First-principles data

DFT-r2SCAN predicts that Ni3In2Sn (P6/mmm) (remark: without LO-TO splitting) has a highest phonon wavenumber at q = 0 (without LO–TO splitting) of 250 cm⁻¹.
DFT (LDA) gives Sn<sub>4</sub>PbS<sub>2</sub>Se<sub>3</sub> (Imm2) (pressure: 1 GPa) a mean atomic volume of 24.5 A^3/atom.
DFT-PBEsol gives CsRb<sub>2</sub>NbSe<sub>3</sub>Te (Cm) (remark: doubtful) a harmonic mean of the directional hole effective masses of 1.613 m₀.
DFT-PBEsol gives InAl<sub>2</sub>AsSb<sub>2</sub> (Cm) a mean atomic volume of 28.7 A^3/atom.